| compound | symmetry | theory | remark | energy of mixing from CoN and FeN in the F-43m structure [meV/atom] |
|---|---|---|---|---|
| FeCo3N4 | P-43m | TM | doubtful: the cell and its end members may not have kept one structure | -13.01 |